Compound; Space group; System; Method; Remark; Greatest distance moved by any host atom [Å]
Fe3C; P6322, hexagonal; neutral interstitial C, periodic cell with 24 atoms; DFT-r2SCAN; doubtful: the cell's symmetry or starting geometry may have kept it from a lower structure; 0.197
Ti2NbCo2Al3; Pmm2, orthorhombic; neutral N interstitial, periodic cell with 32 atoms; DFT-r2SCAN; doubtful; 0.122
CaMg8Al4; C2/m, monoclinic; neutral interstitial Ca, periodic cell with 26 atoms; DFT-r2SCAN; -; 2.621
CdS; R3m; neutral H interstitial, 24-atom cell; DFT-r2SCAN; -; 0.658
BaMgIn3; I4mm; neutral C interstitial, 25-atom cell; DFT-r2SCAN; -; 0.334
Al6PAs3Sb2; Pm; neutral Li interstitial, 24-atom cell; DFT-r2SCAN; -; 0.132
Ge7Si5; Pm; neutral Si interstitial, 24-atom cell; DFT-r2SCAN; -; 1.133
Au4GeBi2; P21/m; neutral Ge interstitial, 28-atom cell; DFT-PBEsol; -; 0.659